DFT results

Within r²SCAN, Rb$_2$AgC$_3$ in R3m, no. 160 is found to have a magnetic moment of 0.00 μB per atom.
Within r²SCAN+rVV10, FeOsF$_6$ in P$\bar{1}$, no. 2 is found to have a magnetic moment of 0.00 μB per atom.
Within GGA-PBE, ScTi$_4$PdBi$_2$ in I4/mcm, no. 140 is found to have a magnetic moment of 0.25 μB per atom.
CaYRu$_4$ in P6$_3$mc, no. 186 was studied in GGA-PBE, where its magnetic moment equals 0.00 μB per atom.
Within r²SCAN, Ag$_5$Pb$_2$O$_6$ in P$\bar{3}$m1, no. 164 is found to have a magnetic moment of 0.00 μB per atom.
RbHgAs in P6$_3$/mmc, no. 194 was studied in HSEsol, where its magnetic moment equals 0.00 μB per atom.
V$_3$AsSe$_3$ in P6$_3$/m, no. 176 was studied in r²SCAN, where its magnetic moment equals 0.00 μB per atom.
Within r²SCAN+rVV10, CsAgCd2Te3 in Ama2 is found to have a magnetic moment of 0.00 μB per atom.
RbCoCl$_3$ in Pm$\bar{3}$m, no. 221 was studied in r²SCAN+U, where its magnetic moment equals 0.00 μB per atom.
Within r²SCAN+U, FeF$_4$ in P2$_1$/c, no. 14 is found to have a magnetic moment of 0.00 μB per atom.
Within r²SCAN, MnBe$_4$P in F$\bar{4}$3m, no. 216 is found to have a magnetic moment of 0.00 μB per atom.
Within r²SCAN, SrMg(CO3)2 in R-3 is found to have a magnetic moment of 0.00 μB per atom.